Task: estimate the DFT-PBEsol result for the solute element Mn at the (110)-oriented free surface of W (space group Im-3m) (unreconstructed vicinal (5 4 -1) surface, steps along [1-11], terrace width 11.6 Å, one Mn per 8.2 Å of step length, Mn substituting for a surface-layer W atom in the middle of the terrace) (remark: converged only to about 0.04 eV).
Answer: change in the work function from the clean surface's -0.01 eV